{"formula": "Ta4Ir", "sg": "I4/m", "xc": "r2SCAN", "density [g/cm³]": 17.79, "energy above competing phases [meV/atom]": 94, "cohesive energy [eV/atom]": 8.13, "states at Fermi level [per eV per atom]": 0.55}